Calculated properties

We ran DFT (PBEsol) on MgRh5 (R32) and found that its lowest zone-center optical phonon frequency (negative if imaginary) is 112.5 1/cm.
When ordered In0.5Ga0.5As0.25P0.5Sb0.25 (P2, #3) ((100) in-plane biaxial strain of -2%) is calculated with DFT (PBEsol), the lowest zone-center optical phonon frequency (negative if imaginary) is 49.15 1/cm.
We ran N12 on Mg2Hg3Se3Te2 (R3m) and found that its lowest zone-center optical phonon frequency (negative if imaginary) is 17.42 1/cm.
When CdSnO3 (cadmium tin oxide) (P2_1/m, #11) (-1.5% [010] uniaxial strain) is calculated with DFT (PBEsol), the lowest zone-center optical phonon frequency (negative if imaginary) is 51.47 1/cm.
When RbKAuAs (rubidium potassium gold arsenide) (P2_1/m, #11) is calculated with DFT (PBEsol), the lowest zone-center optical phonon frequency (negative if imaginary) is 43.56 1/cm.
When intermetallic HfPdCuSn (F-43m, #216) is calculated with hybrid DFT (HSE06), the lowest zone-center optical phonon frequency (negative if imaginary) is 113.9 1/cm.
We ran DFT (r2SCAN) on Ga2Al2PAs3 (Fmm2) (-0.75% biaxial strain in the (001) plane) and found that its lowest zone-center optical phonon frequency (negative if imaginary) is 96.65 1/cm, its average high-frequency dielectric constant is 9.296 and its direction-averaged n(0) is 3.049.
We ran DFT (r2SCAN) on ordered SnSe0.5Te0.5 (R-3m, #166) and found that its lowest zone-center optical phonon frequency (negative if imaginary) is -53.50 1/cm.
We ran DFT (PBEsol) on YZnPO (R-3m, #166) and found that its lowest zone-center optical phonon frequency (negative if imaginary) is 84.40 1/cm, its lattice thermal conductivity (κxx + κyy + κzz)/3 at 300 K is 8.398 W/m-K, its κL (⊥ c, 300 K) is 9.484 W/m-K, its phonon thermal conductivity along the c-axis at 300 K is 6.225 W/m-K and its mean phonon thermal conductivity κph at 300 K, excluding phonon-isotope scattering is 8.616 W/m-K.
When CsK2AsO4 (I-42m, #121) (under 5 GPa pressure) is calculated with DFT (PBEsol), the lowest zone-center optical phonon frequency (negative if imaginary) is 55.29 1/cm, the average high-frequency dielectric constant is 2.870, the direction-averaged n(0) is 1.694 and the Δn (ne − no) is -0.002.
When Sr2BiH2 (strontium bismuth hydride) (I4/mmm, #139) is calculated with DFT (r2SCAN), the lowest zone-center optical phonon frequency (negative if imaginary) is 76.59 1/cm.
We ran DFT (PBEsol) on In2GaP3 (indium gallium phosphide) (P3m1, #156) ((0001) in-plane biaxial strain of -1.5%) and found that its lowest zone-center optical phonon frequency (negative if imaginary) is 46.44 1/cm, its lattice thermal conductivity (κxx + κyy + κzz)/3 at 300 K is 32.70 W/m-K, its κL (⊥ c, 300 K) is 33.45 W/m-K, its phonon thermal conductivity along the c-axis at 300 K is 31.21 W/m-K and its mean phonon thermal conductivity κph at 300 K, excluding phonon-isotope scattering is 33.36 W/m-K.
When CdSc2O4 (cadmium scandium oxide) (P-42m, #111) (at the lattice parameters of CdGa2O4) is calculated with B3LYP, the lowest zone-center optical phonon frequency (negative if imaginary) is 62.24 1/cm.
When intermetallic Au5Ag (Cmmm, #65) (-0.5% [010] uniaxial strain) is calculated with DFT (PBEsol), the lowest zone-center optical phonon frequency (negative if imaginary) is 69.03 1/cm.
When Ba2Ir2CuRhB4 (C222, #21) is calculated with PET-OMat-S (machine-learned potential), the lowest zone-center optical phonon frequency (negative if imaginary) is 68.68 1/cm.
When CaYGaSi (calcium yttrium gallium silicide) (Amm2, #38) is calculated with DFT (PBEsol), the lowest zone-center optical phonon frequency (negative if imaginary) is 119.3 1/cm, the electron-phonon mass enhancement parameter λ is 0.441 and the electron mean free path at 300 K is 3.768 nm.